Computed values

With r²SCAN, we obtain for Ti₆MoCo₅ (space group Immm) a magnetization M of 0.25 Bohr magnetons per atom. With r²SCAN, we obtain for CrB3 (space group R-3m) a magnetization M of 0.00 Bohr magnetons per atom.